[r2SCAN] tetragonal Ti2WIn in No. 123: Re εr at 633 nm wavelength = 10, ε″(633 nm) = 24
[r2SCAN] orthorhombic WNi4Ru in No. 65: Re εr at 633 nm wavelength = -9.5, ε″(633 nm) = 32
[r2SCAN] tetragonal Pd2AuZn9 in No. 123: Re εr at 633 nm wavelength = -14, ε″(633 nm) = 14
[r2SCAN] tetragonal Ca2AgZn in No. 123: Re εr at 633 nm wavelength = -3.2, ε″(633 nm) = 5.5
[r2SCAN] cubic YAg4In in No. 216: Re εr at 633 nm wavelength = -24, ε″(633 nm) = 34
[r2SCAN] cubic ErAg2In in No. 225: Re εr at 633 nm wavelength = -0.18, ε″(633 nm) = 23
[r2SCAN] orthorhombic V5Ru6Ir in No. 71: Re εr at 633 nm wavelength = 10, ε″(633 nm) = 50
[r2SCAN] tetragonal ScHf2Ru3 in No. 123: Re εr at 633 nm wavelength = 3.7, ε″(633 nm) = 23
[r2SCAN] HfAu4Zn3 in P4/mmm: Re εr at 633 nm wavelength = -7.4, ε″(633 nm) = 15
[r2SCAN] tetragonal Fe4Pd4Pt in No. 139: Re εr at 633 nm wavelength = -5.6, ε″(633 nm) = 28
[r2SCAN] orthorhombic Fe2Co3Zn in No. 65: Re εr at 633 nm wavelength = -5.5, ε″(633 nm) = 23
[r²SCAN+U] cubic Pa3PuO8 in No. 221: Re εr at 633 nm wavelength = 3.3, ε″(633 nm) = 1.7
[r²SCAN+rVV10] Sn6PSe3S2 in C2/m: Re εr at 633 nm wavelength = 18, ε″(633 nm) = 33
[r2SCAN] tetragonal ScFeRuP2 in No. 119: Re εr at 633 nm wavelength = 3.1, ε″(633 nm) = 14
[r2SCAN] monoclinic Sc2Ti4Si3N3 in No. 15: Re εr at 633 nm wavelength = -0.56, ε″(633 nm) = 17
[r2SCAN] C15 PuPt2: Re εr at 633 nm wavelength = 0.40, ε″(633 nm) = 24